We ran r2SCAN on B on W's site in amorphous Ru46W28N26 (mean over sites) (remark: not checked against measurements; a learned potential made the glass; only 1 site gave a value; sites were chosen for an easy hop of the host's atom) and found that its migration energy for exchange with a neighbouring W vacancy is 2.07 eV. When the isolated neutral Lu–Ta diatomic system (positive sign corresponds to δ+ on Ta, lowest electronic state obtained) is calculated with scalar-relativistic r2SCAN, the permanent dipole moment (PDM) at R = 1.5 Å is -0.67 D, the permanent dipole moment (PDM) at R = 1.6 Å is -1.05 D, the permanent dipole moment (PDM) at R = 1.8 Å is -1.84 D, the permanent dipole moment (PDM) at R = 2 Å is -1.47 D and the permanent dipole moment (PDM) at R = 2.2 Å is -0.58 D. When interstitial H near the interface of SiO2 on Ge(001) (5.6 Å into the amorphous SiO2 from interface 2, bonded to 1 O at charge +1, bonded to 1 Si at charge -1) is calculated with HISS (remark: one site in one model; its depth differs with its charge; the same calculation in HSE06 missed its lab check), the effective correlation energy U for defect charge q = 0 is -1.91 eV. When vacancy-assisted titanium migration in elemental rhodium [Fm-3m, No. 225] (on the Rh sublattice, in a pair with one Rh vacancy) is calculated with r2SCAN, the V_rel (saddle point) is -0.8 Å^3 and the shortest Ti–Rh separation in the transition-state geometry is 2.60 Å. We ran LAK on r2SCAN geometries on a Ga atom (with a share of the trapped electrons; neighbours O at 1.89, 1.90 and 1.94 Å; nearest metal In at 2.66 Å; 1.97 Å from the defect) at an O vacancy holding one H (charge -1; as H on metal; the missing O was bonded to 1 In and 2 Ga; nearest metals Ga at 2.0 Å, Ga at 2.2 Å, In at 2.3 Å, In at 2.8 Å and In at 3.5 Å) in amorphous In-Ga-O with In:Ga = 1:1 (remark: such values missed their lab check; a learned potential made the glass; metals trap two of the electrons, and in HSE06 such forms are almost never as stable as charge +1; includes a lasting rearrangement of the glass) and found that its nuclear quadrupole coupling constant C_Q of ⁷¹Ga is -26.0 MHz and its EFG asymmetry parameter η is 0.32. When the band of the symmetric C-H stretch of CH2 bonded to C and Ir (one mode per cell) at the reacting site after the step ZnEt* → Zn* + Et* (earlier: ZnEt2 dissociates at its bond to Et) on bare Ir(111) (1.0 nm² cell) is calculated with rev-vdW-DF2 (remark: the product may have lower forms), the mean bond length ⟨r⟩ of the stretching bonds is 1.103 Å. When perovskite KTaO3 with 2 Ta replaced by Nb in a supercell of 8 formula units (one quasirandom arrangement, vanishing stress tensor, sp. gr. Cm) is calculated with r2SCAN+rVV10 (remark: not checked against measurements), the max. O displacement from ideal site is 0.01 Å. We ran HISS on interstitial H in amorphous In-Si oxide (In:Si = 14:1) (152-atom sample no. 3) (remark: a learned potential made the glass; the activation energy is too high, to judge by measurements on In-Ga-Zn oxides) and found that its migration energy for long-range transport measured from the global-minimum site, charge state +1 is 1.42 eV. We ran HISS on C dangling-bond defect with three C back-bonds near the SiO2/diamond(111) interface (0.7 Å into the diamond from interface 1, total charge 0, reaction: C• + H2 → C-H + H) (remark: one path at one site in one model; not checked against measurements) and found that its ETS − EIS is 0.61 eV, its energy of the transition state relative to the final state is 0.66 eV and its ΔE_rxn is -0.05 eV. When the reaction As-Se + HCl → As-Cl + H-Se of one molecule with one As-Se bond in glassy As2Se3 (pre-reaction complex at one 2.42 Å bond chosen for a low-energy transition state, attacked As bonded to 3 Se, leaving Se bonded to 2 As, As–Se–As angle 105°) is calculated with r2SCAN+rVV10 (remark: a learned potential made the glass), the interatomic distance from the attacked As center to the leaving-group Se is 2.43 Å, the distance from the molecule-derived Cl to the attacked As site is 3.23 Å, the d(Cl_molecule–H_transferred) is 1.36 Å and the d(Se_leaving–H_transferred) is 4.80 Å. When the reaction N-Ti(C5H5)(NMe2)2* + NH3 → N-Ti(C5H5)(NH2)(NMe2)* + HNMe2 (co-reactant's ligand exchange; following N-H* + TiCp(NMe2)3 → N-Ti(C5H5)(NMe2)2* + HNMe2; the grafted Ti is bonded to one N of the surface) on TiN(111), with a full layer of NH in the places of the next N (0.93 nm² cell) is calculated with transition-state theory on r2SCAN+rVV10 (remark: this method missed its lab check on barriers; a higher saddle may lie on the way), the decadic logarithm of the rate per available site in 1/s, from the gas phase over the barrier, at 1 Torr and 100 °C is -6.3, the decadic logarithm of the rate per available site in 1/s, from the gas phase over the barrier, at 1 Torr and 200 °C is -4.4, the decadic logarithm of the rate per available site in 1/s, from the gas phase over the barrier, at 1 Torr and 300 °C is -3.2, the decadic logarithm of the rate per available site in 1/s, from the gas phase over the barrier, at 1 Torr and 400 °C is -2.3, the log10(k/s⁻¹) from the adsorbed state at 100 °C is -2.6 and the log10(k/s⁻¹) from the adsorbed state at 200 °C is 0.3. We ran ωB97M-V/C-PCM//B3LYP-D4 on Si-N cleavage by aqueous HF/HCl in a Si(CH3)(NH2)2-NHSiH3 cluster representing SiCN (3 additional explicit water molecules, 1 M preassociated etchant, associative pathway) (remark: this method missed its lab check; the change with temperature is unreliable; probably overstates the barrier, as another protonated group would leave first; ωB97M-V's Si-N barriers are far below those from measured etch rates) and found that its log10 of the pseudo-first-order Eyring rate constant per bond in s⁻¹ at 80 °C and 1 mol/L preassociated etchant is 3.5. We ran LC-ωPBE-D3(BJ)/SMD//B3LYP-D4 on aqueous HF plus H3PO4 cleavage of the Si-O bond at Si(OH)2-O in the strained SiO2 ring model Si(OH)2O(SiH2O) (3 additional explicit water molecules, 1 M preassociated etchant, associative pathway) (remark: this method missed its lab check; in ωB97M-V/SMD it lies below a neighboring minimum, so is no barrier from that side) and found that its G(TS2) − G(separated reactants) for Si–O bond breaking with H transfer at 25 °C is -23.9 kJ mol⁻¹. When V_N near the SiO2/Al0.25Ga0.75N interface on the polar faces of Al0.25Ga0.75N (3.9 Å into the Al0.25Ga0.75N from interface 1, the metal face, (0001), of Al0.25Ga0.75N against SiO2, total charge +1, reaction: the N vacancy + H2 → 2 H on its cations) is calculated with r2SCAN (remark: one path at one site in one model; the H2 is bound to the site; an end point may not be fully relaxed; the climb out of an intermediate well exceeds this barrier; more than one step, with one saddle converged; a doubtful saddle; no saddle lies above both ends; not checked against measurements), the ETS − EIS is 0.00 eV. We ran ωB97M-V/SMD//B3LYP-D4 on the second transition state of Ga-O bond breaking during aqueous etching of Ga2O3 with H3PO4 (modeled by the GaCl2(H2O)-OGa(OH)2(H2O) cluster) (3 further explicit waters, etchant at 1 mol/L, a path on which the metal first binds the new group; at this point: Ga-O breaks) and found that its Wiberg bond index of the Ga–O bond to the leaving group is 0.16, its IAO net charge q(Ga) of the central atom is 1.06 e and its IAO charge on the leaving O is -0.85 e. We ran PBEsol ΔSCF on r2SCAN geometries on substitutional cobalt on the silicon site (CoSi) in 4H-carborundum (4H polytype, charge +1, on the Si site with 4 C at 1.89 to 1.90 Å, atom: Si with 4 C at 1.87 to 1.91 Å, 3.1 Å from the defect) (remark: such values missed their lab check; the frozen core may make Si's shifts 10 to 20% too large) and found that its Si 2p XPS chemical shift vs. the equivalent site in the defect-free crystal is 0.35 eV and its ΔEB(Si 2p) relative to the perfect-crystal Si site average is 0.37 eV. We ran r2SCAN on an In atom (bonded to 6 O; 3.72 Å from the defect) at an O vacancy holding one H (charge -1; as H on metal; the missing O was bonded to 1 In, 2 Ga and 1 Zn; nearest metals Zn at 2.1 Å, In at 2.2 Å, Ga at 2.2 Å, Ga at 2.8 Å and Zn at 3.1 Å) in amorphous phase of In-Ga-Zn-O with 1:4:1 cation stoichiometry (remark: not checked against measurements; a learned potential made the glass; it may ionize in a larger cell; metals trap two of the electrons, and in HSE06 such forms are almost never as stable as charge +1; without the cell's charged background, about 0.2 eV higher per unit of positive charge; with the core hole its sign may differ) and found that its initial-state In 1s core-level shift (CLS) from the mean In binding energy in the defect-free film is -0.41 eV and its In 1s binding energy shift in the initial-state approximation, relative to the same atom without the defect is 0.07 eV. We ran HSE06 on the calcium–chlorine complex (CaGa–ClO) in monoclinic gallium sesquioxide (charge +2, spin 1, on the Ga site with 4 O at a mean 1.84 Å and the O site with 3 Ga at a mean 1.91 Å, about C1 symmetry, nucleus: Ga with 6 O at 1.88 to 2.07 Å, 3.89 Å from the atom with the most spin) (remark: the isotropic part lacks core polarization) and found that its A_iso(⁶⁹Ga) is -50.4 MHz and its ⁶⁹Ga anisotropic hyperfine parameter b (A∥ = a + 2b) is -1.08 MHz. When Mo((CH3)3CN)2Cl2* -> Mo(CH3C(CH2)(CH3)N)((CH3)3CN)Cl2* + H* on Mo(110) with 14.3×10¹⁴ Zn cm⁻² preadsorbed (1.75 nm² of surface per periodic cell) is calculated with r2SCAN+rVV10//rev-vdW-DF2 (remark: the same calculation in rev-vdW-DF2 missed its lab check on clean surfaces' barriers; the clean surface was searched harder than the layer), the transition-state destabilization relative to the clean surface, both energies referenced to the gas (positive = less stable) is 5.15 eV. We ran HSE06 on interstitial-type O defect near the boundary of non-crystalline Al2O3 on non-crystalline InGaZnO4 (4.1 Å into the amorphous InGaZnO4 from interface 2, bonded to 1 Ga + 1 O + 1 Zn at charge 0, bonded to 1 Al + 2 In + 1 Zn at charge -2) (remark: one site in one model; a metastable level; includes a wider rearrangement of the stack; not converged with the cell's size; its depth differs with its charge; this method missed its lab check) and found that its -1/-2 CTL referenced to the VBM of amorphous InGaZnO4 is 1.07 eV, its (-1/-2) charge transition level below the CBM of amorphous InGaZnO4 is 1.55 eV, its -1/-2 CTL referenced to the VBM of amorphous Al2O3 is 0.98 eV and its (-1/-2) charge transition level below the CBM of amorphous Al2O3 is 4.45 eV. When gaseous Si(SiH3)Cl3 (name: trichloro(silyl)silane) is calculated with G0W0@ωB97X-D3(BJ)//ωB97X-D3(BJ), the vertical ionization energy from occupied level 1 (counted from the HOMO, degenerate levels as one) is 10.9 eV, the vertical ionization energy from occupied level 2 (counted from the HOMO, degenerate levels as one) is 11.9 eV, the vertical ionization energy from occupied level 3 (counted from the HOMO, degenerate levels as one) is 12.2 eV, the vertical ionization energy from occupied level 4 (counted from the HOMO, degenerate levels as one) is 12.9 eV, the vertical ionization energy from occupied level 5 (counted from the HOMO, degenerate levels as one) is 13.3 eV and the vertical ionization energy from occupied level 6 (counted from the HOMO, degenerate levels as one) is 13.9 eV. When antipolar o-ZrO2 (Pbca) with uncompensated V_O on 3.12% of O sites (Zr32O62 cell, energetically most favorable orientation of this phase when held to the polar phase's (111) plane at -2% equibiaxial strain) is calculated with r2SCAN (remark: not checked against measurements), the shortest axis of the pseudocubic unit cell is 5.017 Å, the intermediate pseudocubic lattice parameter is 5.043 Å and the longest cell edge in the pseudocubic setting is 5.232 Å. When nickel vacancy diffusion in Ni2Al3 [P-3m1, No. 164] (self-diffusion) is calculated with RPBE on r2SCAN geometries (remark: not checked against measurements; the whole cell distorts, so it may depend on the cell's size; activation energies built on it missed their lab check), the activation energy for migration within the (001) plane is 2.26 eV and the upper bound on the migration barrier for three-dimensional diffusion is 2.45 eV. We ran r2SCAN on r2SCAN+rVV10 geometries on a C atom (in C8H24N4Ta; bonded to 3 H and N; one of 8 alike) of the adsorbed product of the step O-H* + Ta(NMe2)5 → O-Ta(NMe2)4* + HNMe2 on hydroxylated monoclinic ZrO2 (001) facet with 7.5 μ-OH groups per nm² (adsorbed at a surface density of 0.93 × 10¹⁴ per cm²) (remark: the product may have lower forms) and found that its Bader effective charge of carbon in the ground state is 0.42 e, its Bader charge on core-ionised C, counting the hole's positive charge is -0.75 e, its gain in QTAIM electron population of the adsorbate due to the core hole (exaggerates the charge transfer) is 0.14 and its range of initial-state C 1s core-level shifts among like atoms (max − min) is 0.49 eV. We ran HSE06 on r2SCAN+rVV10 geometries on Zn0.67Mg0.33O, layered hexagonal, buckling suppressed by constraint, In dopant on 4.17% and compensating V_cation on 2.08% of cation sites (unstressed, disorder represented by a single Zn29Mg16In2O48 quasirandom cell) (remark: not checked against measurements) and found that its valence band offset relative to the wurtzite phase (anion-aligned) is -0.02 eV and its CBO with respect to the wurtzite phase (anion-aligned, positive if higher than in wurtzite) is 0.11 eV. When the reaction AlH2(N(CH3)3)* → AlH2* + N(CH3)3* on Al/Cu-terminated η2-CuAl(001) (axes b < c < a) is calculated with optB88-vdW//rev-vdW-DF2 (remark: this method puts whole depositions too far uphill), the ΔE_rxn (species adsorbed separately) is 0.00 eV. When a Zn atom (bonded to 4 O; 3.77 Å from the defect) at an O vacancy with one H 3.7 Å away (charge -1; as H on metal; the missing O was bonded to 2 Ga and 1 Zn; the metals nearest to the vacant site are Zn at 1.4 Å, In at 1.9 Å, Zn at 2.3 Å, Ga at 3.0 Å and Zn at 3.3 Å) in amorphous phase of In-Ga-Zn-O with 1:1:2 cation stoichiometry is calculated with HSE06 on r2SCAN geometries (remark: such values missed their lab check; a learned potential made the glass; metals trap two of the electrons, and in HSE06 such forms are almost never as stable as charge +1), the ⁶⁷Zn NMR quadrupolar coupling parameter C_Q is 25.0 MHz. When P substituting Co at the Σ3 (112)[1-10] symmetric tilt GB in Fm3̄m fluorite CoSi2 (Co substitutional site, 2.0 Å off the boundary plane, 1 solute/1.04 nm²) is calculated with r2SCAN (remark: not checked against measurements), the ΔE_seg from a substitutional site in bulk CoSi2 (negative = attractive) is 0.72 eV. We ran rev-vdW-DF2 on adsorbed N2 on Ru(0001) bearing 0.6 preadsorbed 4-isopropyltoluene (p-cymene) molecules per nm² (1.59 nm² cell, cymene: p-cymene) and found that its net atoms-in-molecules (AIM) charge of the adsorbate is -0.29 e, its adsorbate-induced work function change is 0.09 eV and its highest unscaled harmonic adsorbate frequency ω_max is 2094 1/cm. We ran PBEsol on HSE06 geometries on the calcium–fluorine complex (CaY–FO) in cubic yttrium sesquioxide (charge -1, spin 1/2, on the Y site with 6 O at a mean 2.28 Å, about C1 symmetry, nucleus: O with 4 Y at 2.21 to 2.28 Å, 2.25 Å from the atom with the most spin) and found that its Fermi contact hyperfine coupling a_iso of ¹⁷O is -12.4 MHz, its ¹⁷O dipolar hyperfine coupling T (A∥ = a_iso + 2T) is -2.97 MHz and its local spin population from Voronoi analysis is 0.060 electrons. When the germanium–lanthanum complex (GeAl–LaAl) in α-aluminum(III) oxide (net charge -1 e) is calculated with r2SCAN, the O Bader charge (one atom, 2.9 Å from the defect center) is -1.61 e, the O Bader charge (one atom, 3.0 Å from the defect center) is -1.63 e, the O Bader charge (one atom, 3.5 Å from the defect center) is -1.59 e, the average partial charge from Bader analysis of 2 oxygen atoms 3.6 Å away from the defect center is -1.62 e, the O Bader charge (one atom, 4.1 Å from the defect center) is -1.64 e and the Al Bader charge (one atom, 4.1 Å from the defect center) is 2.52 e. When a stack of two antiparallel CdCl2 monolayers slipping from the AbC AcB to the AbC BaC stacking sequence (site letters run upward through the stack, cations lowercase and anions uppercase) is calculated with optB86b-vdW (remark: not checked against measurements; this method probably binds layers somewhat too strongly), the interlayer adhesion energy is 15.56 meV Å⁻², the activation energy for interlayer sliding is 13.87 meV per unit cell and the sliding energy barrier per unit area is 1.098 meV Å⁻².